bare Cu(111) vs. a-HfO2 (6.7 OH/nm²), initial uptake of tetrakis(tert-butoxo)hafnium after the inhibitor pyridine (100 Pa; a full layer wherever it stays), precursor partial pressure 10 Pa by transition-state theory on rev-vdW-DF2//r2SCAN+rVV10 (no better than guessing on published processes) (remark: this method missed its lab check on sticking probabilities; first steps on ideal surfaces, not a film's selectivity; one patch of a glass that a learned potential made; the limits are for a further step that takes 1 s or no time; this approach missed its lab check on selectivity; uptake on Cu(111) is rough) → log10 uptake-rate ratio, Cu(111) over HfO2, at 250 °C (lower bound) -7.8, log10 uptake-rate ratio, Cu(111) over HfO2, at 350 °C (lower bound) -9.4, upper limit of the common logarithm of the uptake rate on Cu(111) divided by that on HfO2, 250 °C -4.9, upper limit of the common logarithm of the uptake rate on Cu(111) divided by that on HfO2, 350 °C -5.1